## RhCs₃F₆ in Fm3̄m
hybrid DFT (HSE06) results
enthalpy of formation: -2.53 eV/atom